Computed values

| compound | space group | case | functional | remark | result |
|---|---|---|---|---|---|
| monoclinic Cu2PdSc8(110) surface | C2/m, #12 | 13.4-Å-thick slab | r2SCAN meta-GGA | - | DOS within ~0.2 eV of EF 1.151 states/eV per atom |
| Pd6CuBi | P4/mmm | - | r²SCAN+SOC | - | DOS within ~0.4 eV of EF 0.852 states/eV per atom |
| tetragonal Pd2Rh5Ru | I4/mmm, #139 | neutral vacancy on the Pd sublattice, simulation box of 32 atoms | r2SCAN meta-GGA | - | DOS within ~0.4 eV of EF 1.277 states/eV per atom |
| hexagonal NiSr3 | P6_322, #182 | - | SevenNet-l3i5 (machine-learned potential) | - | elastic tensor component C44 7.54 GPa; Poisson's ratio from the Hill-averaged bulk and shear moduli 0.326; longitudinal wave velocity of the polycrystalline aggregate 2.866 km/s; polycrystalline shear wave velocity 1.455 km/s; θD^el 140.2 K |
| orthorhombic AuKRbSb | Amm2, #38 | Si incorporated on the Sb sublattice (10-fold site), 1/8 substitution | HSE06 hybrid DFT | doubtful | calculated largest eigenvalue gap in the neighborhood of the Fermi level 0.735 eV |
| monoclinic barium iridate | C2/c, #15 | As incorporated on the O sublattice (site 5 of 5), 1/18 substitution | DFT (PBEsol) | - | DOS within ~0.4 eV of EF 0.586 states/eV per atom |
| triclinic Ag5In4 | P-1, #2 | neutral vacancy on the In sublattice (next to 9 Ag and 3 In), simulation box of 36 atoms | r2SCAN meta-GGA | - | avg. 1NN radial relaxation around the defect (+ outward, − inward) -0.110 Å; maximum change in position of a host atom 0.845 Å |
| Mn2CoGa | F-43m | Pt substituting for Co, 1 in 8 | DFT (PBEsol) | doubtful | energy of substitution -0.2 eV |